Computed values

crystal; space group; system; functional; remark; Voronoi atomic spin population ρ [electrons]
diamond cubic silicon; Fd-3m; germanium–silicon defect pair (Ge_Si–Si_i), charge -1, spin 1/2, about Cs symmetry, nucleus: Si with 3 Si at 2.29 to 2.47 Å and 1 Ge at 2.50 Å, part of the defect, 2.5 Å from the atom with the most spin; r2SCAN on HSE06 geometries; "probably depends on the cell's size; sensitive to the k-mesh"; 0.120